Computed values

With RPBE, we obtain for the (11-20) surface of L11 NiCu (R-3m) (4.9 Å film) a density of states within about 0.2 eV of the Fermi energy of 1.186 states/eV per atom.

With PBE, we obtain for the (0001) surface of Fe2PtNi9 (P-3m1) (6.2 Å film) a density of states within about 0.2 eV of the Fermi energy of 1.246 states/eV per atom and a largest single-site spin moment (m_max) of 3.082 μB.